Computed values

[r²SCAN+rVV10] adsorbate-free Ti (0001) facet, surface Ti atom (bonded to H and 9 Ti, and to 2 O and C of the adsorbate; 0.5 Å above the adsorbate-free surface's top heavy atom) beside reacted acetylacetone (enol) (split into C5H7O (on Ti), O (on Ti) and H (on Ti)), coverage 0.84 × 10¹⁴ cm⁻² (remark: other products may be lower): r(Ti-H) = 1.98 Å, smallest bond length d(Ti–Ti) = 2.77 Å, longest Ti–Ti bond = 3.15 Å, minimum substrate–adsorbate bond length d(Ti–O) = 1.91 Å, longest Ti–O bond length to the adsorbate = 2.01 Å, Ti–C(ads) bond length = 2.68 Å